Computed values

* polar orthorhombic HfO2 (space group Pca21), Ti_Hf, net spin 2 μB at charge +2 and 1 μB at charge +1: r²SCAN (remark: the same atoms are lower as another defect; one charge would lose its carrier to a band; the host itself traps this carrier about as well; this method missed its lab check) (1+/2+) defect level above the top of the valence band -0.24 eV, (1+/2+) defect level below the bottom of the conduction band 5.17 eV
* 3C-SiC, W_C: r²SCAN with HSE06 band edges + a polaron self-interaction correction (remark: spin-orbit coupling matters here, and is left out; less sure for a partly filled d or f shell) (1+/2+) defect level above the top of the valence band 1.23 eV, (1+/2+) defect level below the bottom of the conduction band 1.00 eV